Calculated properties

Compound & System & Method & Remark & Result \\
\hline
clean Ge(100)-p(2×2) surface with asymmetric dimers & Cl atom (bonded to Mo, and to Ge of the surface; one of 4 alike) of intact adsorbed MoOCl4, coverage 0.78 per nm² & PBEsol ΔSCF on r2SCAN+rVV10 geometries & its lab check passed, but had no case like this; at best metastable, as a reacted form is lower & Cl 2p3/2 binding energy (referenced to the vacuum level of the adsorbate-free surface, calibrated to one measured line) 203.91 eV \\
clean m-HfO2(001) & Cl atom (in Cl4Si2; bonded to Si; one of 4 alike) of reacted Si2Cl6 (split into Cl4Si2 (on O) and 2 × Cl (on Hf)), coverage 0.95 per nm² & PBEsol ΔSCF on r2SCAN+rVV10 geometries & its lab check passed, but had no case like this; the surface is metastable, as it has a lower form; other products may be lower & Cl 2p3/2 binding energy (referenced to the vacuum level of the adsorbate-free surface, calibrated to one measured line) 204.62 eV \\
clean GaN(10-10) & Cl atom (in Cl2HSi; bonded to Si, and to Ga of the surface) of reacted SiHCl3 (split into Cl2HSi (on Ga and N) and Cl (on Ga)), coverage 1.01 per nm² & PBEsol ΔSCF on r2SCAN+rVV10 geometries & its lab check passed, but had no case like this; other products may be lower & Cl 2p3/2 binding energy (referenced to the vacuum level of the adsorbate-free surface, calibrated to one measured line) 205.26 eV \\
hydroxylated wurtzite ZnO(10-10) with 3.0 terminal OH, 3.0 bridging OH and 3.0 H2O per nm² & Cl atom (in Cl3Ti; bonded to Ti; one of 3 alike) of the adsorbed product of the step O-H* + TiCl4 → O-TiCl3* + HCl, coverage 0.75 per nm² & r2SCAN ΔSCF on r2SCAN+rVV10 geometries & its lab check passed, but had no case like this; the product may have lower forms & Cl 2p3/2 binding energy (referenced to the vacuum level of the adsorbate-free surface, calibrated to one measured line) 202.52 eV \\
hydroxylated α-Al2O3(0001), with 15.3 bridging OH per nm² & Cl atom (bonded to 2 Al; accepting an H bond from O) of intact adsorbed Al2Cl6, coverage 0.73 per nm² & r2SCAN ΔSCF on r2SCAN+rVV10 geometries & its lab check passed, but had no case like this; partly dissociated, with a bond stretched by over 18% & Cl 2p3/2 binding energy (referenced to the vacuum level of the adsorbate-free surface, calibrated to one measured line) 203.19 eV \\
clean In0.5Ga0.5As(110) & Cl atom (bonded to Mo) of intact adsorbed MoO2Cl2, coverage 0.69 per nm² & HSE06 ΔSCF on r2SCAN+rVV10 geometries & its lab check passed, but had no case like this; the alloy is an ordered stand-in; less sure, as electrons probably drifted into a level that the hole pulls down & Cl 2p3/2 binding energy (referenced to the vacuum level of the adsorbate-free surface, calibrated to one measured line) 203.54 eV \\
NiSi(010) (clean surface, Pnma indexing, b = shortest axis) & Cl atom (bonded to W, and to Ni of the surface; one of 2 alike) of intact adsorbed WCl5, coverage 0.89 per nm² & RPBE ΔSCF on r2SCAN+rVV10 geometries & its lab check passed, but had no case like this; the thin slab distorts; the surface is metastable, as it has a lower form; at best metastable, as a reacted form is lower & Cl 2p3/2 core-level binding energy (CLBE, Fermi-level reference, aligned to one measured peak) 198.27 eV \\